Simulation summary

We ran r2SCAN meta-GGA on trigonal B2 N1 P1 (space group P3m1) and found that its me* is 0.41 m₀.